First-principles data

TaNb2Si2 [P4/mbm], (101)-oriented surface, 12.3 Å thick layer by PBEsol -> density of states N(E) averaged over approximately EF ± 0.2 eV 0.603 states/eV per atom
Sc3GaCN [P-3m1], Ge incorporated on the Ga sublattice, 1 out of 6 by HSE06 -> density of states N(E) averaged over approximately EF ± 0.4 eV 0.361 states/eV per atom